When VRh6Al [P4/mmm, no. 123] is calculated with MS1, the density of states within about 0.4 eV of the Fermi level is 0.727 states/eV per atom.

When Al_i^0 in Al4NPAs2 [Pmm2, no. 25] (simulation box of 32 atoms) is calculated with HSE06, the density of states within about 0.4 eV of the Fermi level is 0.112 states/eV per atom.

When PtNiCu2Al6 [P3m1] is calculated with LDA, the density of states within about 0.4 eV of the Fermi level is 0.205 states/eV per atom.

When Pt_Cu (site 3 of 3) in VPd6Cu5 [C2/m, no. 12] (sublattice concentration 1/15) is calculated with BEEF-vdW, the density of states within about 0.4 eV of the Fermi level is 0.683 states/eV per atom.

When Cd_Ca in CaScNi2Al4 [Amm2, no. 38] (sublattice concentration 1/4) is calculated with HLE17, the density of states within about 0.4 eV of the Fermi level is 0.507 states/eV per atom.

We ran HSE06 on Y_Mg^0 (site 2 of 3) in CaMg5Y4 [P4/mmm, no. 123] (simulation box of 40 atoms) and found that its density of states within about 0.4 eV of the Fermi level is 0.806 states/eV per atom.

When MoSi2-type Au2Al is calculated with r2SCAN+rVV10, the density of states within about 0.4 eV of the Fermi level is 0.221 states/eV per atom.

When a neutral Mn-on-Mo antisite in Mo2CrMn3 [R-3m] (24-atom cell) is calculated with r²SCAN (remark: doubtful), the density of states within about 0.4 eV of the Fermi level is 0.947 states/eV per atom, the spin polarisation near the Fermi level is -2.40 %, the net spin moment of the cell is 19.96 μB and the largest spin moment on one atom is 3.559 μB.

We ran GAM on V_Sn^0 in Sr3Ru4Sn4 [I-42m, no. 121] (simulation box of 33 atoms) and found that its density of states within about 0.4 eV of the Fermi level is 0.745 states/eV per atom.

We ran PBEsol+SOC on Nb_Mg in AlB2-type MgB2 (doped with 12.5% niobium) and found that its density of states within about 0.4 eV of the Fermi level is 0.279 states/eV per atom.

We ran r²SCAN on Si_C in TiNb4C4 [I4/m, no. 87] (sublattice concentration 1/16) and found that its density of states within about 0.4 eV of the Fermi level is 0.412 states/eV per atom.

We ran LAK on MgCdIr2Rh2Al2 [P-4m2, no. 115] (remark: doubtful) and found that its density of states within about 0.4 eV of the Fermi level is 0.298 states/eV per atom.

We ran LDA on In_Zn (site 2 of 2) in Rh3Zn [R-3m, no. 166] (sublattice concentration 1/9) and found that its density of states within about 0.4 eV of the Fermi level is 1.194 states/eV per atom.

When TiNbMo2Al12 [I4/mmm, no. 139] is calculated with WC, the density of states within about 0.4 eV of the Fermi level is 0.390 states/eV per atom.

When Al substituting for Pt in Y2Pt [Pnma] (1 in 8) is calculated with PBEsol, the density of states within about 0.4 eV of the Fermi level is 0.933 states/eV per atom.

When a neutral Si-on-Ge antisite (site 5 of 7) in Ge7SiC4 [P3m1] (36-atom cell) is calculated with GFN1-xTB (tight binding), the density of states within about 0.4 eV of the Fermi level is 0.185 states/eV per atom.

We ran LDA on Br_Te (next to 3 Ti) in ZrTiSe2Te2 [P3m1, no. 156] (sublattice concentration 1/8) and found that its density of states within about 0.4 eV of the Fermi level is 0.566 states/eV per atom.

We ran PBEsol on P_Ni^0 in La2Ir3NiP4 [P-4m2, no. 115] (simulation box of 40 atoms) and found that its density of states within about 0.4 eV of the Fermi level is 0.420 states/eV per atom.

When V_Te^0 in CsTe2O6 [Fd-3m, no. 227] (simulation box of 36 atoms) is calculated with HSE06 (remark: doubtful: the run may have ended in a false, metastable or unconverged electronic or spin state), the density of states within about 0.4 eV of the Fermi level is 0.323 states/eV per atom.

We ran HSE06 on Sr3PtSn3 [P-1, no. 2] and found that its density of states within about 0.4 eV of the Fermi level is 0.341 states/eV per atom.

When Nb4VRu [P4/mmm, no. 123] is calculated with r²SCAN, the density of states within about 0.4 eV of the Fermi level is 0.891 states/eV per atom.

We ran PBEsol on Tl_Al in MgAlB4 [P6/mmm, no. 191] (sublattice concentration 1/4) and found that its density of states within about 0.4 eV of the Fermi level is 0.144 states/eV per atom.

When v_O^0 (next to 2 Fe and 4 Mg) in Mg6VFeO8 [P4/mmm, no. 123] (simulation box of 32 atoms) is calculated with r²SCAN, the density of states within about 0.4 eV of the Fermi level is 0.194 states/eV per atom, the spin polarisation near the Fermi level is 34.17 %, the net spin moment of the cell is 12.63 μB and the largest spin moment on one atom is 3.281 μB.

We ran LDA on Nb2Pt3 [C2/m, no. 12] and found that its density of states within about 0.4 eV of the Fermi level is 0.644 states/eV per atom.

When Ag_Mg^0 in MgZrAuAg [F-43m, no. 216] (simulation box of 32 atoms) is calculated with r²SCAN, the density of states within about 0.4 eV of the Fermi level is 0.483 states/eV per atom.

When Sr3Ca2Al5Sn [P-6m2, no. 187] is calculated with HSE06, the density of states within about 0.4 eV of the Fermi level is 0.316 states/eV per atom.

When NbMo2CrN2 [P4mm, no. 99] is calculated with SCAN+rVV10 (remark: doubtful), the density of states within about 0.4 eV of the Fermi level is 0.353 states/eV per atom, the spin polarisation near the Fermi level is 5.78 % and the largest spin moment on one atom is 2.254 μB.

We ran PBEsol on ZrTiAg [Cm, no. 8] and found that its density of states within about 0.4 eV of the Fermi level is 0.861 states/eV per atom.

We ran rev-vdW-DF2 on Zr2SnMo3Se12 [P312, no. 149] and found that its density of states within about 0.4 eV of the Fermi level is 0.629 states/eV per atom, its spin polarisation near the Fermi level is 3.83 % and its largest spin moment on one atom is 0.395 μB.

When a neutral Ir-on-Hf antisite (next to 8 Zn) in Hf4IrZn3 [Pmmm] (32-atom cell) is calculated with HSE06, the density of states within about 0.4 eV of the Fermi level is 0.465 states/eV per atom.

We ran MS1 on Hf2Pt2Se5Te3 [Pm] and found that its density of states within about 0.4 eV of the Fermi level is 0.201 states/eV per atom.

We ran PBEsol on Ga_Si in WCoGe2Si2 [P4/mmm, no. 123] (doped with 12.5% gallium) and found that its density of states within about 0.4 eV of the Fermi level is 0.323 states/eV per atom.